Calculated properties

With PBE, we obtain for MgZnO₂ (No. 59) (uniaxial ε_[001] = +3.6%, ε⊥ = 0) a strain energy Es of 10.31 meV atom⁻¹, a uniaxial stress σ (positive in tension) of 9.265 GPa and a reciprocal of the direction-averaged inverse hole effective mass of 1.311 m_e.
Calculations on stannite Cu2CdSnSe4 (I-42m) (+3% biaxial strain in the (001) plane, other dimensions held) with PBE (remark: doubtful) yield a strain energy Es of 12.82 meV atom⁻¹ and an average in-plane stress (tensile positive) of 3.112 GPa.
With LDA, we obtain for MgZnSi₂O₆ (No. 8) (biaxial ε∥ = +0.5%, (100) plane) a strain energy Es of 0.533 meV atom⁻¹ and an average in-plane stress (tensile positive) of 1.736 GPa.
Calculations on Al₃GaO₆ (No. 148) (biaxial ε∥ = -2%, (0001) plane) with PET-MAD-S 1.6 (machine-learned potential) yield a strain energy Es of 12.47 meV atom⁻¹ and an average in-plane stress (tensile positive) of -11.68 GPa.
With SevenNet-0 (machine-learned potential), we obtain for Ba₂TiVO₆ (No. 123) ([001] axis strained uniaxially by +2%) a strain energy Es of 1.366 meV atom⁻¹ and a uniaxial stress σ (positive in tension) of 0.836 GPa.
With MACE-MPA-0 (machine-learned potential), we obtain for GeSiO4 (C2) (-4.5% uniaxial strain along [001]) a strain energy Es of 4.795 meV atom⁻¹ and a uniaxial stress σ (positive in tension) of -2.179 GPa.
With PET-MAD-S 1.6 (machine-learned potential), we obtain for cubic ZnSe ((001) plane strained biaxially by -4.5%, remaining dimensions unchanged) a strain energy Es of 42.50 meV atom⁻¹ and an average in-plane stress (tensile positive) of -7.388 GPa.
With SevenNet-l3i5 (machine-learned potential), we obtain for antifluorite Li2S (Fm-3m) (+2.4% biaxial strain in the (110) plane) a strain energy Es of 4.563 meV atom⁻¹ and an average in-plane stress (tensile positive) of 1.859 GPa.
With MACE-MPA-0 (machine-learned potential), we obtain for RhPd (No. 123) ([110] axis strained uniaxially by -3.6%) a strain energy Es of 7.717 meV atom⁻¹ and a uniaxial stress σ (positive in tension) of -4.493 GPa.
With PBE, we obtain for Cd₃Se₂Te (No. 156) (+2.4% shear, axes [11̄00] and [112̄0]) a strain energy Es of 0.913 meV atom⁻¹ and a shear stress component of 0.377 GPa.
Calculations on HfZrO4 (Pc) (-1.6% uniaxial strain along [001]) with PBEsol yield a strain energy Es of 2.986 meV atom⁻¹ and a uniaxial stress σ (positive in tension) of -5.196 GPa.
Calculations on GeSb (No. 225) (biaxial ε∥ = +2%, (001) plane) with RPBE+SOC (remark: doubtful: it includes the strain energy of another functional's geometry) yield a strain energy Es of 0.730 meV atom⁻¹.
Calculations on Li2FeNi3O8 (R-3m) (+3% uniaxial strain along [0001], other dimensions held) with PBEsol (remark: doubtful) yield a strain energy Es of 6.399 meV atom⁻¹ and a uniaxial stress σ (positive in tension) of 7.910 GPa.
Calculations on Mo₅RuAl₂ (No. 115) (biaxial ε∥ = -1.6%, (110) plane) with PBEsol yield a strain energy Es of 10.73 meV atom⁻¹ and an average in-plane stress (tensile positive) of -7.401 GPa.
With revPBE, we obtain for tetragonal PbTiO₃ (biaxial ε∥ = -1.2%, (100) plane) a strain energy Es of 1.377 meV atom⁻¹ and an average in-plane stress (tensile positive) of -1.303 GPa.
Calculations on ZnSiN₂ (No. 14) (biaxial ε∥ = -0.5%, (001) plane) with SevenNet-l3i5 (machine-learned potential) yield a strain energy Es of 0.531 meV atom⁻¹ and an average in-plane stress (tensile positive) of -1.524 GPa.
With PET-OMat-S+D3(BJ) (machine-learned potential), we obtain for 1T-HfS₂ ([112̄0] axis strained uniaxially by +2%) a strain energy Es of 3.432 meV atom⁻¹ and a uniaxial stress σ (positive in tension) of 2.529 GPa.
With GFN1-xTB (tight binding), we obtain for Ga3AlP3As (Amm2) (+2.4% uniaxial strain along [100], other dimensions held) a strain energy Es of 4.612 meV atom⁻¹ and a uniaxial stress σ (positive in tension) of 2.697 GPa.
With PBE+D3(BJ), we obtain for SbSeI (Pnma) (+1.2% biaxial strain in the (100) plane) a strain energy Es of 1.223 meV atom⁻¹ and an average in-plane stress (tensile positive) of 0.541 GPa.
With PBE, we obtain for Li2GeS3 (Cc) (+3.38% shear strain between [001] and [010]) a strain energy Es of 1.719 meV atom⁻¹ and a shear stress component of 0.784 GPa.
With HSE06+D3(BJ)-ATM, we obtain for Mg₂CdZnO₄ (No. 12) ((100) plane strained biaxially by +2%, remaining dimensions unchanged) (remark: doubtful: it includes the strain energy of another functional's geometry) a strain energy Es of 20.70 meV atom⁻¹.
Calculations on InGaO₃ (No. 8) ([010] axis strained uniaxially by -3.6%) with PET-OMat-S (machine-learned potential) yield a strain energy Es of 9.702 meV atom⁻¹ and a uniaxial stress σ (positive in tension) of -6.851 GPa.
Calculations on α-quartz SiO₂ (biaxial ε∥ = -0.5%, (0001) plane) with Vashishta (force field) yield a strain energy Es of 0.146 meV atom⁻¹ and an average in-plane stress (tensile positive) of -0.377 GPa.
With bond-order (force field), we obtain for Cd₃ZnTe₄ (No. 8) (biaxial ε∥ = +3%, (001) plane) a strain energy Es of 11.32 meV atom⁻¹ and an average in-plane stress (tensile positive) of 1.842 GPa.